Calculated properties

compound  symmetry  case  functional  total (electronic + ionic) dielectric constant passed to AMSET  effective phonon energy for polar optical scattering [meV]
Cu2CdSiSe4  I-42m, No. 121  temperature: 600, bands: hse06, carriers: electrons, doping: 19  phonons at Γ and the response to a field (r2SCAN+rVV10)  11.0  22
KH  Fm-3m  -  phonons at Γ and the response to a field (r2SCAN)  7.1  99
LiCuIn2Te4  I-4  -  phonons at Γ and the response to a field (r2SCAN)  11.2  20
CuMg2GaTe4  I-42m, No. 121  -  phonons at Γ and the response to a field (r2SCAN)  9.6  30
CdInSbTe  Pmn2_1, No. 31  temperature: 600, bands: hse06, carriers: electrons, doping: 19  phonons at Γ and the response to a field (r2SCAN+rVV10)  13.4  20
Zn8TeSe7  F-43m  -  phonons at Γ and the response to a field (r2SCAN)  9.7  30
chalcopyrite copper aluminum disulfide  -  temperature: 600, carriers: electrons, doping: 19  phonons at Γ and the response to a field (r2SCAN+rVV10)  7.9  54
Ag2MgSiSe4  Pc, No. 7  temperature: 600, bands: hse06, carriers: electrons, doping: 19  phonons at Γ and the response to a field (r2SCAN)  8.5  25
ZnInGaTe4  I-4  -  phonons at Γ and the response to a field (r2SCAN+rVV10)  11.8  22
ScSb3Te6  R-3m, No. 166  temperature: 900, carriers: electrons, doping: 19  phonons at Γ and the response to a field (r2SCAN+rVV10)  55.0  16
chalcopyrite silver aluminium sulfide  -  -  phonons at Γ and the response to a field (r2SCAN)  7.6  42
CuAu-ordered GaAlAs2  P-4m2  -  phonons at Γ and the response to a field (r2SCAN+rVV10)  11.6  40
BeSiAsP  Cc, No. 9  -  phonons at Γ and the response to a field (r2SCAN)  10.3  59
KCuSe  P6_3/mmc, No. 194  -  phonons at Γ and the response to a field (r2SCAN+rVV10)  9.1  23
CdGeO3 (cadmium metagermanate)  C2/c, No. 15  -  phonons at Γ and the response to a field (r2SCAN)  9.6  49
MgCd3Se4  I-42m  -  phonons at Γ and the response to a field (r2SCAN+rVV10)  8.8  26
Bi2Se2S  Pnma  -  phonons at Γ and the response to a field (r2SCAN+rVV10)  68.6  20
CuZn2AlTe4  I-42m, No. 121  -  phonons at Γ and the response to a field (r2SCAN)  10.4  26
Zn3SeS2  Fdd2, No. 43  -  phonons at Γ and the response to a field (r2SCAN+rVV10)  8.7  39
AgZn2GaS4  I-4, No. 82  temperature: 600, bands: hse06, carriers: holes, doping: 19  phonons at Γ and the response to a field (r2SCAN+rVV10)  8.7  40
SrSbO2Cl  Cmcm  -  phonons at Γ and the response to a field (r2SCAN+rVV10)  10.8  42
RuAsTe  P21/c  -  phonons at Γ and the response to a field (r2SCAN+rVV10)  25.4  33
Rb2Sn2O3  R-3m, No. 166  -  phonons at Γ and the response to a field (r2SCAN+rVV10)  8.7  38
LaCdAsO  P4/nmm, No. 129  temperature: 300, bands: hse06, carriers: holes, doping: 19  phonons at Γ and the response to a field (r2SCAN)  27.1  32
ordered In0.875Al0.125As  F-43m, No. 216  -  phonons at Γ and the response to a field (r2SCAN+rVV10)  14.7  29
kesterite Ag2ZnGeS4  I-4  -  phonons at Γ and the response to a field (r2SCAN)  9.2  34
MgIn2GeN4  I-42m, No. 121  -  phonons at Γ and the response to a field (r2SCAN+rVV10)  10.6  75
BiSc(BO3)2  R-3, No. 148  -  phonons at Γ and the response to a field (r2SCAN+rVV10)  19.0  53
Ca2BiF  Cmcm, No. 63  temperature: 900, bands: hse06, carriers: electrons, doping: 19  phonons at Γ and the response to a field (r2SCAN)  17.8  27
rock-salt lithium chloride  Fm-3m, No. 225  -  phonons at Γ and the response to a field (r2SCAN)  12.3  50
Bi2Si3O9  P63/m  -  phonons at Γ and the response to a field (r2SCAN)  9.8  54
KSb3O4Cl2  Amm2, No. 38  -  phonons at Γ and the response to a field (r2SCAN+rVV10)  28.6  38